formula; symmetry; functional; result
Ru2MnSn; Fm-3m; r2SCAN meta-GGA; "modulus of rigidity (G) 109 GPa; Young's modulus E 277 GPa"
Fe3Si4As3; R-3m; r2SCAN meta-GGA; "volumetric mass density 6.26 g/cm³; formation energy with respect to competing phases 243 meV atom⁻¹; cohesive energy per atom 4.10 eV atom⁻¹"
LiAgAs2S4; P1, #1; HSE06 hybrid DFT; calculated bandgap energy 2.19 eV
Y2SnC6; P-3m1; r²SCAN+rVV10; V/N 14.2 Å³/atom
Al(IO3)3; P63, #173; r²SCAN+rVV10; formation energy per atom -0.93 eV atom⁻¹
LiSrAuGe; P3m1, #156; DFT (PBE); calculated bandgap energy 0.00 eV
Zr2NBr2; P-3m1, #164; rev-vdW-DF2; formation energy per atom -1.59 eV atom⁻¹
hollandite-type RbCr4O8; -; r²SCAN+U; "max. atomic moment 2.01 μ_B; magnetic polarization J 0.73 T; absolute DOS spin polarization at E_F 100 %; energy advantage of parallel spin alignment over the best alternative arrangement 14 meV per magnetic atom"
K2NaSbF6; Fm-3m, #225; r2SCAN meta-GGA; calculated bandgap energy 4.42 eV
H3Cl3O2; Cm, #8; rev-vdW-DF2; V/N 17.2 Å³/atom
SrOsO4(OH)2; P1; r2SCAN meta-GGA; V/N 14.1 Å³/atom
KPbIO6; P312; HSE06 hybrid DFT; calculated bandgap energy 3.10 eV